Computed values

* Zn4TeCl6 in F-43m: HSE06 theoretical bandgap energy 4.58 eV
* BaCd2As2 in P-3m1: r2SCAN, averaged at 300 K mean hole effective mass mh* 0.25 m₀